HSE06-D3//r2SCAN+rVV10 gives SiH(NMe2)3 adsorbed on hydroxylated monoclinic HfO2(-111), with 2.3 terminal OH, 2.3 bridging OH and 2.3 H2O per nm² (coverage 0.76 per nm², intact) (remark: not checked against measurements) an adsorption energy (negative if bound) of -1.04 eV.
optB88-vdW//rev-vdW-DF2 gives Al(CH3)I2 adsorbed on Al-terminated θ-CuAl2(001) (remark: the same calculation in rev-vdW-DF2 missed its lab check) an adsorption energy E$_{ads}$ (negative = bound) of -2.03 eV and a formation energy ΔE$_f$ with respect to solid aluminum and gaseous CH$_4$, HI and H$_2$ of -3.55 eV.
HSE06-D3//r2SCAN+rVV10 predicts that AlH3(NMe3) adsorbed on hydroxylated α-Al2O3(0001), with 15.3 bridging OH per nm² (coverage 0.73 per nm², intact) (remark: not checked against measurements) has an adsorption energy (negative if bound) of -1.27 eV.
RPBE-D3//r2SCAN+rVV10 gives C$_2$H$_4$ adsorbed on silanol-terminated α-quartz SiO$_2$(0001), 9.7 geminal Si–OH nm⁻² (coverage 0.70 per nm², intact) (remark: the same calculation in r2SCAN+rVV10 missed its lab check) an adsorption energy (negative if bound) of -0.21 eV.
optB88-vdW//rev-vdW-DF2 gives CH$_3$CCH on Al/Sc-terminated Al$_3$Sc(111) (remark: the same calculation in rev-vdW-DF2 missed its lab check) an adsorption energy E$_{ads}$ (negative = bound) of -2.24 eV and a formation energy (reference species: CH$_4$(g), H$_2$(g)) of 2.53 eV.
optB88-vdW//rev-vdW-DF2 predicts that Cu(111) with adsorbed CH$_3$N(CH$_3$)CHO (remark: the same calculation in rev-vdW-DF2 missed its lab check) has an adsorption energy E$_{ads}$ (negative = bound) of -0.74 eV and a formation energy relative to CH$_4$(g), NH$_3$(g), H$_2$O(g) and H$_2$(g) of 2.64 eV.
RPA@PBEsol//r2SCAN+rVV10 gives HF on bare silicon(111), (2×2) with adatoms and rest atoms (coverage 0.65 per nm², intact) (remark: not checked against measurements; at best metastable, as a reacted form is lower in r2SCAN+rVV10) an adsorption energy (negative if bound) of -0.24 eV.
rev-vdW-DF2 gives MeOH adsorbed on bare Pd(111) (coverage 0.95 per nm², intact) (remark: the same calculation in r2SCAN+rVV10 missed its lab check) an adsorption energy (negative if bound) of -0.54 eV.
rev-vdW-DF2 gives AlH$_2$F adsorbed on an aluminum-terminated γ-TiAl(110) slab (remark: this method missed its lab check; a bond is so stretched that an adsorbate may be little more than its pieces) an adsorption energy E$_{ads}$ (negative = bound) of -1.99 eV and a formation energy w.r.t. Al(s) + HF(g) + H$_2$(g) of -2.44 eV.
rev-vdW-DF2//r2SCAN+rVV10 predicts that Ti(NMe2)4 adsorbed on bare amorphous InGaZnO4 (coverage 0.86 per nm², intact) (remark: not checked against measurements; one small patch, and a learned potential made the glass; at best metastable, as a reacted form is lower in r2SCAN+rVV10) has an adsorption energy (negative if bound) of -2.86 eV.
RPBE-D3//r2SCAN+rVV10 predicts that O$_3$ on F-terminated monoclinic ZrO$_2$($\bar{1}$11), 18.0 F per nm² (coverage 0.75 per nm², intact) (remark: not checked against measurements; the surface is metastable, as it has a lower form) has an adsorption energy (negative if bound) of -0.07 eV.
rev-vdW-DF2 predicts that the CO$_2$/NiAl(110) adsorption system with a bare substrate (coverage 1.08 per nm², intact) (remark: the same calculation in r2SCAN+rVV10 missed its lab check; at best metastable, as a reacted form is lower in r2SCAN+rVV10) has an adsorption energy (negative if bound) of -0.70 eV.